## amorphous InGaZnO4, O atom (bonded to 1 In and 3 Zn; 3.41 Å from the defect) at an O vacancy (charge 0; the missing O was bonded to 2 In, 1 Ga and 1 Zn; nearest metals In at 1.8 Å, Zn at 1.9 Å, Ga at 2.2 Å, In at 2.7 Å and Zn at 3.2 Å)
r2SCAN results
remark: such values missed their lab check; a learned potential made the glass
nuclear quadrupole coupling constant C_Q of ¹⁷O: 3.58 MHz
ηQ: 0.76

## amorphous In-Zn mixed oxide with a molar In-to-Zn ratio of 1:2, O atom (bonded to 4 Zn at 1.92 to 2.03 Å), non-defective cell, melt-quench realization 2
r2SCAN results
remark: such values missed their lab check; a learned potential made the glass
nuclear quadrupole coupling constant C_Q of ¹⁷O: 1.38 MHz
ηQ: 0.28

## amorphous In-Zn mixed oxide with a molar In-to-Zn ratio of 2:1, O atom (bonded to 3 In and 1 Zn; 3.29 Å from the defect) at an O vacancy holding one H (charge -1; as H on metal; the missing O was bonded to 3 In and 1 Zn; nearest metals Zn at 1.8 Å, In at 1.8 Å, In at 2.2 Å, Zn at 2.9 Å and In at 3.2 Å)
r2SCAN results
remark: such values missed their lab check; a learned potential made the glass; it may ionize in a larger cell; metals trap two of the electrons, and in HSE06 such forms are almost never as stable as charge +1
nuclear quadrupole coupling constant C_Q of ¹⁷O: -1.02 MHz
ηQ: 0.71

## am-Ga2O3, O atom (bonded to 3 Ga at 1.81 to 2.02 Å), non-defective cell, melt-quench realization 2
LAK on r²SCAN geometries results
remark: such values missed their lab check; a learned potential made the glass
nuclear quadrupole coupling constant C_Q of ¹⁷O: 4.24 MHz